Simulation summary

| crystal | space group | system | theory | result |
|---|---|---|---|---|
| La2Ni2Si | Immm, orthorhombic | partner: Ru(0001), face: (0 1 1) | r2SCAN+rVV10 | work of adhesion to Ru(0001) by r2SCAN+rVV10 3.07 J/m²; wetting ratio with Ru(0001) by r2SCAN+rVV10 0.476; energy of the interface with Ru(0001) by r2SCAN+rVV10 1.38 J/m² |
| NbNi6W | Pmm2, orthorhombic | - | r2SCAN+rVV10 | work of adhesion to Ru(0001) by r2SCAN+rVV10 4.79 J/m²; wetting ratio with Ru(0001) by r2SCAN+rVV10 0.743 |
| C2InZr3 MAX phase | - | - | r2SCAN+rVV10 | work of adhesion to Ru(0001) by r2SCAN+rVV10 4.86 J/m² |